DFT results

[r2SCAN+rVV10] Cs2Te2 in Pbam: bulk modulus B = 16 GPa
[r2SCAN meta-GGA] IrMnO4 in I41md: bulk modulus B = 270 GPa
[r2SCAN meta-GGA] CoSb2Sc3 in Pnma: bulk modulus B = 82 GPa
[r2SCAN meta-GGA] Ga8Ir4Sc3 in Fm-3m: bulk modulus B = 154 GPa
[r2SCAN meta-GGA] CoGe4Mn in I4/m: bulk modulus B = 100 GPa
[r2SCAN meta-GGA] SbTe3Th4 in P4/mmm: bulk modulus B = 86 GPa
[DFT-LDA] CoCuZr4 in P4/mcc: bulk modulus B = 130 GPa
[r2SCAN meta-GGA] Al2CaS2Se2 in Cccm: bulk modulus B = 41 GPa
[r2SCAN meta-GGA] TcZr3 in Immm: bulk modulus B = 116 GPa
[r2SCAN meta-GGA] CoPdGe2 in Pmc21: bulk modulus B = 138 GPa
[r2SCAN meta-GGA] Co7Ge8NbTe8 in P1: bulk modulus B = 104 GPa
[r2SCAN meta-GGA] Ag2SnSe3 in Cmc21: bulk modulus B = 46 GPa